DFT results

| Formula | Symmetry | System | Theory | Remark | Result |
|---|---|---|---|---|---|
| S₃SeSnTi | P3m1, no. 156 | neutral antisite Sn on the Se sublattice, 24-atom simulation cell | HSE06 | - | total spin magnetic moment of the cell 2 μB; maximum site-projected spin moment 0.644 μB |
| antifluorite Mg₂Si | - | neutral antisite Si on the Mg sublattice, 24-atom simulation cell | TASK | doubtful | total spin magnetic moment of the cell 0.219 μB; maximum site-projected spin moment 0.033 μB |
| Se₆Sn₂Ti | P3̄m1, no. 164 | P substitutional on Se (site 2 of 3), P doping level: 4.17% | PBE+D3(BJ) | doubtful | total spin magnetic moment of the cell 0.323 μB; maximum site-projected spin moment 0.035 μB |
| GeN₄Si₂ | R3m, no. 160 | C substitutional on N (site 3 of 4), 1 out of 16 | r2SCAN | - | total spin magnetic moment of the cell 0.999 μB; maximum site-projected spin moment 0.340 μB |
| ZnGeN2 | R-3m | neutral Ge vacancy, 28-atom cell | PBEsol+D3 | doubtful: the moment doesn't fit the electron count, so bands are partly filled on this k-mesh | total spin magnetic moment of the cell 1.275 μB; maximum site-projected spin moment 0.045 μB |
| Al₂O₄Zn spinel | Fd3̄m, no. 227 | neutral missing Zn atom, 28-atom simulation cell | PBE | - | total spin magnetic moment of the cell 2 μB; maximum site-projected spin moment 0.361 μB |
| AsBrCd₂ | R3m, no. 160 | Cu substitutional on Cd (3-fold site), 1 out of 14 | HSE06 | doubtful | total spin magnetic moment of the cell 2.991 μB |
| BaClK₃Se₂ | P4/mmm, no. 123 | neutral K self-interstitial, 28-atom simulation cell | r2SCAN | doubtful: the moment doesn't fit the electron count, so bands are partly filled on this k-mesh | total spin magnetic moment of the cell 0.750 μB; maximum site-projected spin moment 0.004 μB |
| MnBi2Se4 | P-1 | Pb substituting for Bi (7-fold site), 1 in 8 | r2SCAN | not the ground state | total spin magnetic moment of the cell 19 μB; maximum site-projected spin moment 4.371 μB |
| rhombohedral Al₄C₃ | R3̄m, no. 166 | neutral interstitial Cu, 28-atom simulation cell | LDA | doubtful | total spin magnetic moment of the cell 0.000 μB; maximum site-projected spin moment 0.000 μB |
| GeN₈Si₄Sn | Pm, no. 6 | neutral missing Si atom (site 1 of 4), 28-atom simulation cell | PBE | doubtful | total spin magnetic moment of the cell 4 μB; maximum site-projected spin moment 0.309 μB |
| GaO₃Sc | R3̄, no. 148 | Sn substitutional on Sc, 1 out of 8 | PBE | - | total spin magnetic moment of the cell 0.924 μB; maximum site-projected spin moment 0.292 μB |